With GAM, we obtain for cubic WPt12 [Im-3] a N(E) within ~0.4 eV of EF of 1.122 states/eV per atom. With HISS, we obtain for Sb substituting for Ru in RuB [P-6m2] (1 in 18) a N(E) within ~0.4 eV of EF of 0.189 states/eV per atom. Calculations on a neutral oxygen vacancy (site 1 of 4) in orthorhombic ordered Hf0.5Ti0.5WO4 [Imm2] (cell size N_atoms = 36) with r2SCAN yield a N(E) within ~0.4 eV of EF of 0.339 states/eV per atom. Calculations on a neutral silicon antisite on the zinc site (site 2 of 3) in tetragonal La2Zn4Al3Si [P-4m2] (cell size N_atoms = 40) with r2SCAN+D3(BJ) yield a N(E) within ~0.4 eV of EF of 0.253 states/eV per atom. With BEEF-vdW, we obtain for a neutral aluminum vacancy in trigonal La3FeAl3Si2 [P31m] (cell size N_atoms = 27) a N(E) within ~0.4 eV of EF of 0.681 states/eV per atom, a degree of spin polarisation around EF of -24.47 %, a net spin magnetic moment per cell of 2.941 Bohr magnetons and a largest local magnetic moment (spin contribution) of 1.413 Bohr magnetons. With PBEsol, we obtain for a neutral tantalum vacancy (site 2 of 2) in orthorhombic ZrTa3C4 [Pmmm] (cell size N_atoms = 32) a N(E) within ~0.4 eV of EF of 0.262 states/eV per atom. With r2SCAN, we obtain for a neutral iridium vacancy in hexagonal Ta2IrAl3 [P6_3/mmc] (cell size N_atoms = 36) a N(E) within ~0.4 eV of EF of 0.530 states/eV per atom. Calculations on a neutral germanium antisite on the titanium site (14-fold site) in orthorhombic Ti5GeSi2 [Fmmm] (cell size N_atoms = 32) with PBEsol (remark: doubtful: it relaxed to a cell whose proportions differ from the given one's by over 8%) yield a N(E) within ~0.4 eV of EF of 0.914 states/eV per atom. Calculations on Cl substituting for S in LaYPS [R3m] (1 in 7) with MS-PBEl yield a N(E) within ~0.4 eV of EF of 0.356 states/eV per atom. With HSE06, we obtain for an iridium-for-aluminum substitution in NiAs-type aluminium phosphide [P6_3/mmc] (sublattice concentration 1/24) a N(E) within ~0.4 eV of EF of 0.093 states/eV per atom. With r2SCAN, we obtain for a neutral germanium vacancy in tetragonal SrRh2SiGe [I4mm] (cell size N_atoms = 25) a N(E) within ~0.4 eV of EF of 0.368 states/eV per atom. Calculations on a germanium-for-indium substitution in tetragonal BaMgPt2In [I-4m2] (sublattice concentration 1/5) with r2SCAN yield a N(E) within ~0.4 eV of EF of 0.460 states/eV per atom. With r2SCAN, we obtain for Cu substituting for Mn in MnCo2Al [Fm-3m] (1 in 8) a N(E) within ~0.4 eV of EF of 0.691 states/eV per atom, a degree of spin polarisation around EF of 5.75 %, a net spin magnetic moment per cell of 33.52 Bohr magnetons and a largest local magnetic moment (spin contribution) of 3.022 Bohr magnetons. With SOGGA11, we obtain for a tin-for-vanadium substitution in tetragonal VW2B2 [P4/mbm] (sublattice concentration 1/6) a N(E) within ~0.4 eV of EF of 0.439 states/eV per atom. With r2SCAN, we obtain for a lead-for-thallium substitution in tetragonal AgCuTl2Cl6 [I4/mmm] (sublattice concentration 1/8) a N(E) within ~0.4 eV of EF of 0.272 states/eV per atom. Calculations on a neutral tin antisite on the palladium site (site 2 of 3) in orthorhombic Pd5CuSn2 [Pbam] (cell size N_atoms = 32) with r2SCAN+SOC yield a N(E) within ~0.4 eV of EF of 0.398 states/eV per atom. With PBEsol, we obtain for an aluminum-for-palladium substitution (4-fold site) in trigonal dipalladium silicide [P31m] (sublattice concentration 1/18) a N(E) within ~0.4 eV of EF of 0.192 states/eV per atom. With SOGGA, we obtain for a gallium-for-tin substitution in rhombohedral Ag3SnSe3 [R-3] (sublattice concentration 1/4) (remark: doubtful: the cells may differ in a second way, such as a distortion that only some of them made, so their differences needn't come from the stated change) a N(E) within ~0.4 eV of EF of 0.257 states/eV per atom. With LDA, we obtain for an aluminum-for-carbon substitution (site 1 of 3) in triclinic Cu2C3S3 [P-1] (sublattice concentration 1/12) a N(E) within ~0.4 eV of EF of 0.239 states/eV per atom. With r2SCAN+SOC, we obtain for a tin-for-arsenic substitution (site 1 of 3) in orthorhombic Ba2AuCu3As4 [C222] (sublattice concentration 1/12) a N(E) within ~0.4 eV of EF of 0.350 states/eV per atom. Calculations on the neutral mercury self-interstitial in cubic YbHg [Pm-3m] (cell size N_atoms = 32) with r2SCAN (remark: doubtful: the average over energy may be far from the value at the Fermi level itself, and can even change the other way) yield a N(E) within ~0.4 eV of EF of 4.743 states/eV per atom. With PBEsol, we obtain for rhombohedral tungsten diboride [R-3m] a N(E) within ~0.4 eV of EF of 0.275 states/eV per atom. Calculations on a carbon-for-oxygen substitution in karelianite (vanadium trioxide) (sublattice concentration 1/24) with PBEsol (remark: doubtful: the cell isn't fully relaxed) yield a N(E) within ~0.4 eV of EF of 0.548 states/eV per atom, a degree of spin polarisation around EF of 29.14 %, a net spin magnetic moment per cell of 15.73 Bohr magnetons and a largest local magnetic moment (spin contribution) of 0.959 Bohr magnetons. With PBEsol, we obtain for a neutral Ti vacancy (13-fold site) in Ti4MnCu [P4/mmm] (24-atom cell) a N(E) within ~0.4 eV of EF of 1.324 states/eV per atom, a degree of spin polarisation around EF of -9.28 %, a net spin magnetic moment per cell of 2.981 Bohr magnetons and a largest local magnetic moment (spin contribution) of 0.727 Bohr magnetons. With vdW-DF3-opt1, we obtain for trigonal Nb4VC2N3 [P3m1] a N(E) within ~0.4 eV of EF of 0.496 states/eV per atom. With HSE06, we obtain for a neutral Pt-on-P antisite in BaPtP2 [P2/m] (32-atom cell) a N(E) within ~0.4 eV of EF of 0.152 states/eV per atom. With LDA, we obtain for a neutral rhodium vacancy in a sheet of Nb2RhS6 (cell size N_atoms = 45) a N(E) within ~0.4 eV of EF of 0.463 states/eV per atom. With HSE06, we obtain for Pt2PdGe [Fmmm] a N(E) within ~0.4 eV of EF of 0.211 states/eV per atom. Calculations on an indium-for-magnesium substitution (next to 4 Au, 4 Ir and 6 Mg) in tetragonal Mg3IrAu2 [P4/mmm] (sublattice concentration 1/12) with LDA (remark: doubtful: the k-mesh, or the interpolation on it, may be too coarse) yield a N(E) within ~0.4 eV of EF of 0.271 states/eV per atom. Calculations on rhombohedral MoRuCoSi3 [R3m] with BEEF-vdW yield a N(E) within ~0.4 eV of EF of 0.373 states/eV per atom. Calculations on a neutral niobium vacancy in tetragonal Nb4NiGa [P4/mcc] (cell size N_atoms = 24) with r2SCAN+rVV10 yield a N(E) within ~0.4 eV of EF of 0.856 states/eV per atom. Calculations on a silicon-for-germanium substitution in tetragonal HfCoGe [P4/nmm] (sublattice concentration 1/8) with BEEF-vdW yield a N(E) within ~0.4 eV of EF of 0.716 states/eV per atom.